Calculated properties

* TaIr in I41/amd, Nb substituting for Ta, 1 in 18: r2SCAN substitution energy E_sub 0.14 eV
* (100) SrMn2C2 surface in I4/mmm, 5.3 Å thick layer: optPBE-vdW total magnetic moment per atom 0.55 μ_B/atom
* Mg4LaCu in P-62m: PBEsol N(E) within ~0.4 eV of E_F 0.667 states/eV per atom
* Ga5NPAs3 in Imm2, (100) surface, 7.6 Å film: WC VBM depth below vacuum 4.74 eV
* epsilon-InSe, Pt atom occupying a Se lattice site (PtSe) (site 1 of 2), substitution level 1/16: r2SCAN+rVV10 lattice parameter along the a axis 4.015 Å, length of lattice vector c 16.25 Å, average distance from the dopant site to its 3 nearest neighbors 2.642 Å, change in cell volume per atom -3.739 %
* Mg2Sc6CO in Fm-3m, Cd atom occupying a Mg lattice site (CdMg), substitution level 1/6: vdW-DF2 substitution energy E_sub -0.61 eV
* ZrNbSi in Pnma: r2SCAN E_f -0.81 eV atom⁻¹
* NbW3C4 in Fmm2: HSE06 calculated bandgap energy 0.00 eV
* Rb2CoNi2S4 in Fmmm, neutral Co antisite on the Ni site (CoNi), supercell size: 36 atoms: PBEsol N(E) within ~0.4 eV of E_F 0.338 states/eV per atom, spin polarisation of the electronic states near the Fermi level -66.00 %, net spin magnetic moment per cell 5 μB, largest local magnetic moment (spin contribution) 0.892 μB
* ordered Ge0.75Si0.25 in C2, As atom occupying a Si lattice site (AsSi) (next to 3 Ge and 1 Si), substitution level 1/6: r2SCAN lattice parameter along the a axis 8.397 Å, lattice constant b 8.358 Å, length of lattice vector c 6.976 Å, average distance from the dopant site to its 4 nearest neighbors 2.534 Å, change in cell volume per atom 1.208 %
* ordered Zn0.5Cd0.3Hg0.2Se0.2Te0.8 in Pm: PET-OMat-S (machine-learned potential) Voigt–Reuss–Hill shear modulus 17.09 GPa, isotropic Young's modulus in the Voigt–Reuss–Hill (VRH) scheme 44.78 GPa, maximum zone-centre vibrational frequency of the computational cell 196.3 cm^-1, formation energy referenced to the R3m phases of Cd4HgSeTe4 and Zn4HgSeTe4 2.943 meV/atom, Poisson's ratio from the Hill-averaged bulk and shear moduli 0.310, isotropic aggregate V_P 3.248 km/s
* AgInSe2, (11-20) film, about 9 Å thick (on the ordered crystal's own axes): r2SCAN VBM depth below vacuum 5.70 eV